AlIn₃N₃Sb (Pmm2) by PET-OMAD-S (machine-learned potential) → enthalpy of formation 0.00 eV per atom
B₄N₃P (Pmm2) by LDA (remark: doubtful: it includes the strain energy of another functional's geometry) → enthalpy of formation -0.68 eV per atom
ordered SnSe₀.₂₅Te₀.₇₅ (R-3m) by PET-OMAD-S (machine-learned potential) → enthalpy of formation -0.33 eV per atom
Ti₄Zr₃N₇ (C2/m) by PBE (remark: doubtful: it includes the strain energy of another functional's geometry) → enthalpy of formation -1.90 eV per atom
HgPbSe₂ (R3m) by revPBE+D3(BJ) (remark: doubtful: it includes the strain energy of another functional's geometry) → enthalpy of formation -0.12 eV per atom
WReSe₂Te₂ (P-6m2) by SCAN (remark: doubtful: it includes the strain energy of another functional's geometry) → enthalpy of formation -0.02 eV per atom
Heusler Ni₂MnGe (Fm-3m) by MACE-MPA-0 (machine-learned potential) → enthalpy of formation -0.24 eV per atom
ordered K₀.₅Li₀.₅NbO₃ (R3) by PBE → enthalpy of formation -2.52 eV per atom
NiCu (Pm-3m) by PET-OMat-S (machine-learned potential) → enthalpy of formation 0.08 eV per atom
AlAuLi₂N₂ (Pmn2₁) by PBEsol (remark: doubtful: it includes the strain energy of another functional's geometry) → enthalpy of formation -0.41 eV per atom
Al₅IrCo (Cm) by PBEsol → enthalpy of formation -0.33 eV per atom
KSbO3 (R-3) by SevenNet-0+D3(BJ) (machine-learned potential) → enthalpy of formation -1.77 eV per atom